First-principles data

## Na4SrTe2F2 in P4/mmm, at 4 GPa
SevenNet-0+D3(BJ) (machine-learned potential) results
atomic volume: 23.8 Å3/atom

## BaPdAs in P-6m2
HSE06 results
formation energy: -1.11 eV atom⁻¹

## Sc4S4TeSe in C2/m
HSE06+D3 results
density ρ: 3.582 g/cm³
average nearest-neighbor distance: 2.565 Å
lattice constant a: 19.77 Å
b lattice parameter: 3.840 Å
c: 6.662 Å
angle between the a and c axes of the conventional cell: 109.4 degrees

## Cd5Mg2Se2Te5 in R3m
HSE06 results
computed lowest direct bandgap: 1.392 eV

## Ag2POF5 in Imm2
SOGGA results
atomic volume: 15.8 Å3/atom

## NbRh2Zn in Fm-3m
WC results
DOS within ~0.2 eV of E_F: 0.801 states/eV per atom
Fermi velocity averaged over the Fermi surface: 2.666 10⁵ m/s

## Ca4Pd4AlCd in Pmmm
r2SCAN results
density ρ: 5.395 g/cm³
average nearest-neighbor distance: 2.808 Å
lattice constant a: 4.314 Å
b lattice parameter: 5.844 Å
c: 8.858 Å
d_avg (Pd site to first-shell neighbours): 2.904 Å

## BaCaMn4Bi4 in Pm
r2SCAN results
remark: not the ground state
atomic volume: 28.1 Å3/atom

## NiCo6Ge in P-6m2
PBEsol results
atomic volume: 10.7 Å3/atom

## HP1-SiS2, -2.4% uniaxial strain along [001]
r2SCAN+D3(BJ) results
CBM effective mass: 0.57 m_0

## PbFCl-type CaFCl, -1.2% biaxial strain in the (001) plane
HSE06 results
lowest zone-center optical phonon frequency (negative if imaginary): 137.9 cm⁻¹

## Zr5Rh4Co in P4/mmm
rMS-RPBEl results
remark: doubtful: it includes the strain energy of another functional's geometry
formation energy: -0.67 eV atom⁻¹

## ScSb5Te9 in P3m1
rVV10 results
C33: 44.23 GPa
C44: 22.31 GPa
polycrystalline Poisson's ratio ν (Hill average): 0.259

## RuFe2ZnC in P4/mmm, +2.4% uniaxial strain along [001]
PBEsol+SOC results
net magnetization: 0.77 μ_B/atom

## Fe6GaGe2 in P-62m
MACE-MPA-0 (machine-learned potential) results
atomic volume: 12.6 Å3/atom

## SnMoS4 in I41md
HSE06 results
remark: doubtful
computed band-gap energy: 0.55 eV

## Ta6Al7 in R-3m
r2SCAN results
lattice constant a: 5.114 Å
c: 27.65 Å
density ρ: 10.14 g/cm³
average nearest-neighbor distance: 2.633 Å
shortest Al nearest-neighbour distance: 2.526 Å
d_max from Al to its first coordination shell: 3.046 Å

## W2MoCo2Si4 in P3m1
optB86b-vdW results
remark: doubtful: it includes the strain energy of another functional's geometry
formation energy: -0.02 eV atom⁻¹

## GeBi2Te4 in R-3m
r2SCAN+rVV10 results
lattice constant a: 4.340 Å
c: 41.94 Å
density ρ: 7.289 g/cm³
average nearest-neighbor distance: 3.030 Å
lab value: a = 4.318, c = 41.259 Å (trigonal, XRD), density 7.54 g/cm³ (hexagonal, experimental density)

## Mo4IrCoSi2 in P-4m2
PET-OMat-S (machine-learned potential) results
formation energy: -0.07 eV atom⁻¹

## Ta5Mo2 in R-3m
PBEsol results
DOS within ~0.2 eV of E_F: 0.964 states/eV per atom

## C4H5BrClN3 in P-1
rVV10 results
remark: doubtful
CBM effective mass: 4.08 m_0

## V2NiAs in P21/m
r2SCAN results
density ρ: 7.424 g/cm³
average nearest-neighbor distance: 2.367 Å
lattice constant a: 5.067 Å
b lattice parameter: 3.504 Å
c: 6.225 Å
angle between the a and c axes of the conventional cell: 107.6 degrees

## BiGaCl6 in R-3
PBEsol results
remark: without LO-TO splitting
highest-frequency Γ mode without LO–TO splitting: 306 cm⁻¹

## AgZnNbO4 in I-4, +1.5% biaxial strain in the (001) plane, other dimensions held
SG4 results
CBM effective mass: 0.63 m_0

## VAu4 in I4/m, spins parallel
LDA results
atomic volume: 15.9 Å3/atom

## AgNbO3 in C2/m
PBEsol results
median energy of optical excitations: 5.970 eV

## AgAlPbSe4 in I-4
PBEsol results
formation energy: -0.35 eV atom⁻¹

## Mo3SSe5 in Cm
rev-vdW-DF2 results
formation energy: -0.74 eV atom⁻¹

## Mg2Zr2Sc in I4/mmm
PBEsol results
C33: 87.52 GPa
C44: 54.69 GPa
polycrystalline Poisson's ratio ν (Hill average): 0.271
aggregate compressional wave velocity V_P: 5.169 km/s
transverse wave speed c_T in a polycrystalline solid: 2.896 km/s
θ_D from the mean sound velocity: 342.1 K

## ZnNi5 in Cmmm
PET-OMat-S (machine-learned potential) results
formation energy: -0.08 eV atom⁻¹

## NiZn2In in P63/mmc, on the lattice of NiZn2Al
PBEsol+DMFT results
computed band-gap energy: 0.00 eV